DFT-r2SCAN run on ZrSc5C4 [C2/m] finished: average Bader volume of Sc = 14.6 Å³, average Bader volume of Zr = 11.8 Å³, average Bader volume of C = 18.1 Å³
DFT-r2SCAN run on ZrFeSr2O6 [P4/mmm] finished: average spin moment ms per Fe site including the moments it induces = 3.94 μB